{"formula": "CuBC4N4", "sg": "P-43m", "case": "Ni dopant on a B site (NiB), substituted fraction x = 1/4", "xc": "DFT (PBEsol)", "total spin magnetic moment of the cell [μ_B]": 1, "largest on-site spin moment [μ_B]": 0.174}
{"formula": "Ag3AuHg2O8", "sg": "P-1", "xc": "DFT (r2SCAN)", "theoretical density [g/cm3]": 9.582, "mean nearest-neighbour (NN) spacing [angstrom]": 2.062, "unit-cell parameter a [angstrom]": 5.973, "unit-cell edge length b [angstrom]": 5.987, "c-axis length [angstrom]": 6.583, "average distance from Ag to its 4 nearest neighbors [angstrom]": 2.006}
{"formula": "Fe3Ir", "sg": "Fm-3m", "case": "Co dopant on a Fe site (CoFe) (next to 8 Fe), substituted fraction x = 1/24", "xc": "mBEEF", "electronic density of states near the Fermi level (within about 0.4 eV) [states/eV per atom]": 0.518, "spin polarisation near the Fermi level [%]": -22.29, "total spin magnetic moment of the cell [μ_B]": 75.69, "largest on-site spin moment [μ_B]": 3.048}
{"formula": "wurtzite GaAs", "sg": "P63mc", "xc": "rSCAN", "theoretical Eg [eV]": 0.90, "experiment": "GaAs (F-43m): band gap = 1.4 eV (300 K)"}